Calculated properties

crystal  symmetry  theory  result
Zn2In3Ga4  C2/m  r²SCAN  mean atomic volume 21 Å³ per atom
Ni9IrZn2  P4/mmm  r²SCAN  mean atomic volume 11 Å³ per atom
RhS2  Pa-3  r²SCAN  plasma energy ħω_p 2.06 eV; rms Fermi velocity ⟨v_F²⟩^(1/2) 2.19 ×10⁵ m/s; ρ0λ product 28.7 ×10⁻¹⁶ Ω m²
Tl2ThCl6  P21/c  r²SCAN shifted to the HSE06 gap + spin-orbit coupling  long-wavelength index of refraction 1.89; high-frequency dielectric constant 3.58; n(589 nm) 1.94; Δn (long-wavelength limit) 0.012; birefringence (λ = 589 nm) 0.013; Abbe number Vd 28